First-principles data

Formula; Symmetry; System; Method; Result
Bi2OS2; No. 129; (110) plane strained biaxially by +3%; r2SCAN+D3(BJ); "energy relative to the unstrained cell 17.60 meV/atom; mean in-plane stress, positive in tension 3.982 GPa"
Bi2O2Se; I4/mmm; +1.5% shear strain between [001] and [110]; GGA-PBEsol; "energy relative to the unstrained cell 0.243 meV/atom; shear stress 0.287 GPa"
InAl2P2As; No. 156; (10-10) plane strained biaxially by +3%; PET-MAD-S 1.6 (machine-learned potential); "energy relative to the unstrained cell 17.50 meV/atom; mean in-plane stress, positive in tension 3.962 GPa"
La4PAsSb2; No. 10; uniaxial strain ε = +0.5% along [001]; PET-OMat-S (machine-learned potential); "energy relative to the unstrained cell 0.174 meV/atom; uniaxial stress, positive in tension 0.343 GPa"
AlPS4 (aluminium thiophosphate); No. 82; (001) plane strained biaxially by -1%; r2SCAN+D4; "energy relative to the unstrained cell 0.374 meV/atom; mean in-plane stress, positive in tension -0.238 GPa"
2H delafossite silver aluminium oxide; -; (0001) plane strained biaxially by +1%; PET-OMAD-S (machine-learned potential); "energy relative to the unstrained cell 2.397 meV/atom; mean in-plane stress, positive in tension 3.434 GPa"
Sc3In3Al2N8; P2/m; -3% uniaxial strain along [010], other dimensions held; r²SCAN; "energy relative to the unstrained cell 13.82 meV/atom; uniaxial stress, positive in tension -13.76 GPa"
Ba2CN2Br2; C2/m; -1.5% biaxial strain in the (001) plane; r2SCAN+D4; "energy relative to the unstrained cell 1.700 meV/atom; mean in-plane stress, positive in tension -0.693 GPa"